BaSrAu3 (Cmcm)
functional: r2SCAN
theoretical E$_g$: 0.0 eV